With PBEsol, we obtain for F in an interstitial position (F_i) in Sc2Rh6P [Fm-3m] a binding energy of one added F atom of 0.62 eV, a volume that one added F atom takes up of 8.8 Å³ and a change of the cell's net moment with one F atom added of 0.00 μB.